Simulation summary

According to r2SCAN+rVV10, K<sub>2</sub>Te<sub>7</sub> (R-3c) has a mean atomic volume of 37 Å³ per atom.
At the r2SCAN+rVV10 level, Mg<sub>3</sub>SbAs (Cmmm) shows a mean atomic volume of 26 Å³ per atom.
According to r2SCAN+rVV10, V6Ni16Si7 (Fm-3m) has a mean atomic volume of 11 Å³ per atom.
At the r2SCAN+rVV10 level, potassium hexafluorobromate (KBrF<sub>6</sub>) (R-3m) shows a mean atomic volume of 14 Å³ per atom.
According to r2SCAN+rVV10, BaBiCuS<sub>3</sub> (Cmcm) has a mean atomic volume of 24 Å³ per atom.
At the r2SCAN+rVV10 level, CsCu<sub>3</sub>ZrS<sub>4</sub> (C222<sub>1</sub>) shows a mean atomic volume of 22 Å³ per atom.
According to PBE, SrP<sub>2</sub>O<sub>3</sub>N<sub>2</sub> (Cm) has a mean atomic volume of 14 Å³ per atom.
At the r2SCAN level, ZnCoSe<sub>2</sub> (P-4m2) shows a mean atomic volume of 22 Å³ per atom.